Computed values

formula & symmetry & system & method & remark & calculated smallest direct gap [eV] \\
\hline
monoclinic Ge$_{5}$N$_{8}$Si & #6 & under uniaxial strain of -0.75% in the [001] direction & HSE06@PBE & - & 4.051 \\
tetragonal Mg$_{2}$STe & #115 & - & DFT (PBE) & - & 1.802 \\
trigonal Ga$_{4}$InN$_{6}$Y & #156 & (0001) in-plane biaxial strain of -1.5% & PBEsol0 & - & 2.522 \\
trigonal GeO$_{8}$Si$_{2}$Sn & #143 & - & PBE+D3 & - & 3.312 \\
CdZnTe2 & P-4m2 & +2.4% biaxial strain in the (110) plane, other dimensions held & PBE+D3(BJ) & - & 0.660 \\
monoclinic Pb$_{6}$S$_{5}$Se & #12 & external pressure of 2 GPa & DFT (PBEsol) & doubtful: the gap is so narrow that the bands may be crossed or inverted & 0.019 \\
rhombohedral CdH$_{6}$Pt & #148 & external pressure of 6 GPa & HSE06@PBE & - & 3.050 \\
trigonal Cd$_{2}$HgS$_{4}$Zn & #156 & - & DFT (PBE) & - & 0.615 \\
AlBiO4 & P3221 & - & PBE0@PBE & - & 3.617 \\
TaNbO5 & Pmc21 & -2.25% biaxial strain in the (001) plane, other dimensions held & DFT (PBE) & doubtful: a control may not isolate what it is meant to, or may not be quite as described & 2.833 \\
rhombohedral AlGa$_{2}$InO$_{6}$ & #146 & - & DFT (PBEsol) & - & 2.704 \\
Hf2PtS5Se & - & sheet & HSE06@PBE & - & 2.132 \\
HfZr2O6 & C2 & - & B3LYP & - & 6.380 \\
trigonal Mo$_{2}$S$_{3}$Se & #156 & uniaxial [1$\bar{1}$00] strain of +1%, laterally clamped & r2SCAN meta-GGA & - & 1.369 \\
monoclinic InSbTe$_{3}$ & #8 & external pressure of 0.5 GPa & HSE06 hybrid DFT & - & 1.023 \\
LiC & Immm & +4.5% biaxial strain in the (001) plane & DFT (PBEsol) & - & 3.763 \\